ωB97M-V//ωB97X-D3(BJ) predicts that gaseous SiCl2(SMe) (name: dichloro(methanethiolato)silicon) has a Si 3p AO contribution to the ionized MO (vertical ionization) of 31 %, a Si 3s AO contribution to the ionized MO (vertical ionization) of 22 %, a S 3p AO contribution to the ionized MO (vertical ionization) of 21 %, a Cl 3p AO contribution to the ionized MO (vertical ionization) of 21 %, a hole-orbital weight outside the occupied free-atom shells (vertical ionization) of 5 % and a root-mean-square orbital radius r_rms of the electron removed by vertical ionization of 2.0 Å.
ωB97M-V//ωB97X-D3(BJ) predicts that gaseous Si(NEt2)(OMe)2 (name: (diethylamido)dimethoxosilicon) has a Si 3p AO contribution to the ionized MO (vertical ionization) of 34 %, a Si 3s AO contribution to the ionized MO (vertical ionization) of 22 %, a N 2p AO contribution to the ionized MO (vertical ionization) of 18 %, an O 2p AO contribution to the ionized MO (vertical ionization) of 10 %, a C 2p AO contribution to the ionized MO (vertical ionization) of 7 % and a hole-orbital weight outside the occupied free-atom shells (vertical ionization) of 4 %.
ωB97M-V//ωB97X-D3(BJ) gives gaseous SiMe2(NH2) (name: amidodimethylsilicon) a Si 3p AO contribution to the ionized MO (vertical ionization) of 50 %, a N 2p AO contribution to the ionized MO (vertical ionization) of 15 %, a Si 3s AO contribution to the ionized MO (vertical ionization) of 14 %, a H 1s AO contribution to the ionized MO (vertical ionization) of 7 %, a C 2p AO contribution to the ionized MO (vertical ionization) of 6 % and a hole-orbital weight outside the occupied free-atom shells (vertical ionization) of 5 %.
ωB97M-V//ωB97X-D3(BJ) gives gaseous SiI (name: iodosilylidyne radical) a Si 3p AO contribution to the ionized MO (vertical ionization) of 83 %, an I 5p AO contribution to the ionized MO (vertical ionization) of 14 % and a root-mean-square orbital radius r_rms of the electron removed by vertical ionization of 1.8 Å.
ωB97M-V//ωB97X-D3(BJ) predicts that gaseous Ti(SiH3)4 (name: tetrakis(silyl)titanium) has a Si 3p AO contribution to the ionized MO (vertical ionization) of 48 %, a Ti 3d AO contribution to the ionized MO (vertical ionization) of 36 %, a H 1s AO contribution to the ionized MO (vertical ionization) of 7 %, a Si 3s AO contribution to the ionized MO (vertical ionization) of 5 %, a hole-orbital weight outside the occupied free-atom shells (vertical ionization) of 5 % and a root-mean-square orbital radius r_rms of the electron removed by vertical ionization of 2.2 Å.
ωB97M-V//ωB97X-D3(BJ) predicts that gaseous SiH2(nPr) (name: dihydrido(propyl)silicon) has a Si 3p AO contribution to the ionized MO (vertical ionization) of 76 %, a Si 3s AO contribution to the ionized MO (vertical ionization) of 8 %, a C 2p AO contribution to the ionized MO (vertical ionization) of 7 %, a H 1s AO contribution to the ionized MO (vertical ionization) of 5 % and a root-mean-square orbital radius r_rms of the electron removed by vertical ionization of 1.7 Å.
ωB97M-V//ωB97X-D3(BJ) predicts that gaseous SiHBr (name: bromosilylene) has a Si 3p AO contribution to the ionized MO (vertical ionization) of 35 %, a Br 4p AO contribution to the ionized MO (vertical ionization) of 27 %, a Si 3s AO contribution to the ionized MO (vertical ionization) of 21 %, a H 1s AO contribution to the ionized MO (vertical ionization) of 14 % and a root-mean-square orbital radius r_rms of the electron removed by vertical ionization of 1.8 Å.